Calculated properties

* BaSnNb2O8 (space group P-1, #2): r2SCAN+D3(BJ) theoretical max. energy gap near EF 4.830 eV, theoretical energy gap between occupied and unoccupied states 4.830 eV